1. Na4SnO3 (P-1): DFT-r2SCAN atomic volume 17.1 Å^3/atom
2. Y2Ni17 (P63/mmc): DFT-r2SCAN net magnetic moment μ 0.48 μ_B/atom [measured: saturation moment per atom 0.26 μB]
3. Co6NiRh (P-6m2): DFT-PBE formation energy per atom 0.01 eV atom⁻¹
4. Ca6Au2N3Cl (P-3m1): DFT-r2SCAN atomic volume 19.8 Å^3/atom